Simulation summary

B2PSb [R3m], (11-20) surface, 6.9 Å film
functional: PBEsol
surface energy γ: 1.30 J/m2

Sr4Ta2PN5 [C2/c, monoclinic], two solute atoms far from each other
functional: HSE12s
computed largest eigenvalue gap in the neighborhood of the Fermi level: 2.837 eV
computed energy gap between occupied and unoccupied states: 2.837 eV

V4Co5Sb5 [I-4, tetragonal], Hf incorporated on the vanadium sublattice (Hf_V), 1/8 substitution
functional: AM05
remark: doubtful: it includes the strain energy of another functional's geometry
energy of substitution: -0.38 eV

Ir8Co [I4/mmm], (100) surface, 4.0 Å film
functional: PBEsol+DMFT
largest lasting magnetic moment of any d shell in the paramagnetic regime: 1.197 Bohr magnetons
highest instantaneous on-site magnetic moment of the d electrons: 1.742 Bohr magnetons

KBr2Cl [Cm, monoclinic], Se incorporated on the Br sublattice (Se_Br) (3-fold site), 1/16 substitution
functional: r2SCAN
total magnetization of the cell: 1 Bohr magnetons
largest on-site spin moment: 0.458 Bohr magnetons

HfZrMoZn [F-43m, cubic], (110) slab, 9.3 Å thick layer
functional: PET-OMAD-S (machine-learned potential)
surface energy γ: 1.90 J/m2

MnCo2Ge [Fm-3m, cubic], Ni incorporated on the Co sublattice (Ni_Co), 1/16 substitution
functional: SCAN+rVV10
DOS near EF (about ±0.4 eV): 0.324 states/eV per atom
spin polarisation near the Fermi level: 72.90 %
total magnetization of the cell: 41.04 Bohr magnetons
largest on-site spin moment: 3.283 Bohr magnetons

Na2PdH6 [Fm-3m, cubic], (111) slab, 4.2 Å thick layer
functional: HSE06
separation of the film's two opposite outermost atomic planes: 1.917 angstrom
min. internuclear distance: 1.621 angstrom

HfCuGeSi [P4/nmm, tetragonal], (101) slab, 10.3 Å thick layer
functional: r2SCAN
electron work function: 4.93 eV

Ba2Hf3O8 [C2/m, monoclinic], (110) slab, 5.7 Å thick layer
functional: SevenNet-0 (machine-learned potential)
surface energy γ: 0.76 J/m2

Au3Zn13 [Amm2], neutral N interstitial, 32-atom cell
functional: r2SCAN
DOS near EF (about ±0.4 eV): 0.249 states/eV per atom

Sc3RuPt2 [P4/mmm], (110) surface, 9.3 Å film
functional: HSEsol
remark: doubtful: it includes the strain energy of another functional's geometry
surface energy γ: 1.80 J/m2

Ca2BiF [P21/c]
functional: HSE06
formation enthalpy: -2.14 eV/atom

Cs2RbTcO4 [I-42m, tetragonal]
functional: HSE06
CBM effective mass: 1.34 mₑ

NiGaF6 [R-3, rhombohedral]
functional: PBEsol
remark: doubtful
average volume per atom: 11.2 A^3/atom

G-phase Ti6Ni7Al16, Zn incorporated on the Al sublattice (Zn_Al) (12-fold site), 1/16 substitution
functional: r2SCAN
energy of substitution: 0.58 eV